crystal & space group & system & functional & remark & result \\
\hline
vanadium germanide (V$_{11}$Ge$_{8}$) & Pnma & (100) surface plane & r2SCAN meta-GGA & - & specific surface energy 1.91 J m⁻² \\
Y$_{15}$TiGe$_{16}$O$_{56}$ & Cm & - & r2SCAN meta-GGA & - & formation energy per atom -2.82 eV per atom \\
eta2-CuAl & - & - & RPBE & - & RPBE adsorption energy of N -0.57 eV \\
CIPS (copper indium thiophosphate) & - & (010) surface plane & r2SCAN meta-GGA & perhaps lowered by a distortion & specific surface energy 0.32 J m⁻² \\